Simulation summary

According to HSEsol, the PtTiSi (0 1 0) surface (#62) (5.7 Å film) has a work function φ of 4.69 eV.
At the PBEsol+D3(BJ) level, the cubic Mg2Ge (3 1 1) surface (13.4 Å film) shows a work function φ of 3.91 eV.
At the PW91 level, the CsCl-type AgLi (1 1 0) surface (11.1 Å film) shows a work function φ of 3.46 eV.
At the DFT (PBEsol) level, the AgTi3 (1 1 1) surface (#221) (11.7 Å film) shows a work function φ of 4.28 eV.